Calculated properties

formula, case, theory, remark, ¹⁷O quadrupolar coupling constant C_Q [MHz]
amorphous InGaZnO4 generated with a cooling rate of 3 K/ps, "O atom (bonded to 3 In at 2.12 to 2.23 Å), melt-quench model no. 2, without defects", HSE06 on r²SCAN geometries, such values missed their lab check; a learned potential made the glass, 4.76